| compound | space group | theory | remark | formation energy per atom [eV per atom] |
|---|---|---|---|---|
| VMo2AlN4 | P3m1 | r²SCAN+SOC | - | -0.78 |
| SrHfIrAl | F-43m, No. 216 | GGA-PBEsol | - | -0.16 |
| Cs2LiAlCl6 | Fm-3m, No. 225 | SCAN | doubtful: it includes the strain energy of another functional's geometry | -2.11 |
| Ga3AlN2Sb2 | R3m | r2SCAN meta-GGA | - | 0.09 |
| TaV2Ga | P4/mmm, No. 123 | r²SCAN+rVV10 | - | -0.19 |
| Cd4SSeTe2 | I-42m | WC | doubtful: it includes the strain energy of another functional's geometry | -0.46 |
| Na4SiCN4 | C2/m, No. 12 | DFT-LDA | doubtful: it includes the strain energy of another functional's geometry | -0.45 |
| Sr2SnSiO6 | P21 | PBEsol+D3(BJ) | doubtful: it includes the strain energy of another functional's geometry | -2.62 |